Calculated properties

## acetylacetone (enol) adsorbed on hydroxylated β-Ga2O3(010), with 5.8 terminal OH and 5.8 bridging OH per nm², coverage 0.73 per nm², intact
r2SCAN+rVV10 results
remark: at best metastable, as a reacted form is lower in r2SCAN+rVV10
shortest O(adsorbate)-Ga(surface) bond length: 2.13 Å
r<sub>min</sub>(H···O), hydrogen bond O–H···O with adsorbate as H donor: 2.08 Å
largest change in d(O–H) from the free to the adsorbed molecule: -0.039 Å
largest change in d(C–C) from the free to the adsorbed molecule: -0.011 Å
largest change in d(C–O) from the free to the adsorbed molecule: 0.010 Å